Simulation summary

1. rhombohedral RbNaSn2Cl6 in R3, no. 146: r2SCAN (remark: without LO-TO splitting) top optical phonon 269 cm⁻¹
2. Hf3TaC4 in Pmmm: PBEsol (remark: without LO-TO splitting) top optical phonon 683 cm⁻¹
3. rhombohedral MgCdTe2 in R3m, no. 160: MACE-MPA-0 (machine-learned potential) (remark: without LO-TO splitting) top optical phonon 230 cm⁻¹
4. C6Br4O6Ru2 in C2/m: rVV10 (remark: without LO-TO splitting) top optical phonon 2083 cm⁻¹
5. orthorhombic Hg4ZnSe4Te in Imm2, no. 44: MACE-MPA-0 (machine-learned potential) (remark: without LO-TO splitting) top optical phonon 177 cm⁻¹
6. rhombohedral Cd3HgSe4 in R3m, no. 160: r2SCAN (remark: without LO-TO splitting) top optical phonon 193 cm⁻¹
7. tetragonal Ba3Y2S6 in I4/mmm, no. 139: r2SCAN (remark: without LO-TO splitting) top optical phonon 371 cm⁻¹
8. Au3In2GaO6 in C2/m: r2SCAN (remark: without LO-TO splitting) top optical phonon 657 cm⁻¹
9. rhombohedral GeSi8C in R3m, no. 160, at 4 GPa: PBEsol (remark: without LO-TO splitting) top optical phonon 738 cm⁻¹
10. triclinic Cd2SnPbGe2P2As2 in P1, no. 1, under biaxial strain of +1.6% in the (100) plane, other dimensions fixed: MACE-MPA-0 (machine-learned potential) (remark: without LO-TO splitting) top optical phonon 273 cm⁻¹
11. rhombohedral Zn6S3Se2Te in R3m, no. 160: Stillinger-Weber (force field) (remark: without LO-TO splitting) top optical phonon 448 cm⁻¹
12. Li2NiO2 in R-3m: PBEsol (remark: without LO-TO splitting) top optical phonon 563 cm⁻¹